Simulation summary

gas-phase reaction W(CO)5(NMe3) → W(CO)4(NMe3) + CO; ωB97M-V//PBE0-D3(BJ) (remark: this method missed its lab check); Δ$_{r}$G (500 K, 1 bar): 81 kJ mol⁻¹; Δ$_{r}$G (700 K, 1 bar): 48 kJ mol⁻¹